* rhombohedral beryllium mercury zinc sulfide (BeHgZn2S4) (#160), +1.5% uniaxial strain along [1-100], other dimensions held: PBEsol softest optical mode frequency at q = 0 (negative if unstable) 30.02 cm-1
* monoclinic Ge2Pt2Si (#8): r2SCAN softest optical mode frequency at q = 0 (negative if unstable) 47.02 cm-1
* monoclinic cadmium mercury vanadium oxide (CdHgVO4) (#8): PET-OMat-S (machine-learned potential) softest optical mode frequency at q = 0 (negative if unstable) 77.92 cm-1
* TiAl3-type Pd3V, +3% shear strain between [100] and [001]: r2SCAN softest optical mode frequency at q = 0 (negative if unstable) 142.5 cm-1
* Ba3In4O9 (R-3): PBEsol softest optical mode frequency at q = 0 (negative if unstable) -107.5 cm-1, average ε∞ 4.831, long-wavelength refractive index n∞ averaged over polarisation directions 2.198, double refraction (ne − no) 0.047
* tetragonal intermetallic Ti4Ga3Hg (#139): r2SCAN softest optical mode frequency at q = 0 (negative if unstable) 87.50 cm-1
* Zr2Fe2Al (Immm), -1.5% uniaxial strain along [100]: HSE06 softest optical mode frequency at q = 0 (negative if unstable) 131.8 cm-1
* AlZr3Ti2 (P4/mmm): PBEsol softest optical mode frequency at q = 0 (negative if unstable) 78.53 cm-1